First-principles data

| formula | space group | theory | remark | net magnetic moment μ [Bohr magnetons per atom] |
|---|---|---|---|---|
| ScTa3O9 | Pmc21 | DFT (r2SCAN) | - | 0.00 |
| Mg11RuW12O48 | C2, monoclinic | r²SCANh | - | 0.00 |
| Y6Hf5N9 | R3m, rhombohedral | DFT (r2SCAN) | the magnetic order is undecided | 0.00 |
| Rb2HgBe15NiHf16Te16 | P1, triclinic | r²SCAN+rVV10 | - | 0.00 |
| KPt4 | R-3m | DFT (r2SCAN) | - | 0.00 |
| ordered ZnBe2Se0.5S2.5 | P1, triclinic | r²SCAN+rVV10 | - | 0.00 |
| Ta15NbW16O87Te | R3m, rhombohedral | r²SCAN+rVV10 | - | 0.00 |
| KSbO3-type Bi3Mn3O11 | - | DFT (r2SCAN) | - | 0.47 |
| ordered Ga0.5Al1.5Te3 | P1, triclinic | DFT (r2SCAN) | - | 0.00 |
| NaBa3CuTe4 | R3m, rhombohedral | DFT (r2SCAN) | - | 0.00 |
| ZrNF | R-3m, rhombohedral | r²SCAN+rVV10 | - | 0.00 |
| zinc-blende MgTe | - | DFT (r2SCAN) | - | 0.00 |